Calculated properties

Compound & Space group & System & Theory & Remark & Electronic DOS in a window of about ±0.4 eV centered on the Fermi energy [states/eV per atom] \\
\hline
copper & - & Sb at a substitutional site (Sb_Cu), 1 in 27 & hybrid DFT (HSE06) & doubtful & 0.260 \\
tetragonal In7 Mg1 Sr2 & #115 & neutral Ar interstitial (Arᵢ), 30-atom cell & hybrid DFT (HSE06) & - & 0.225 \\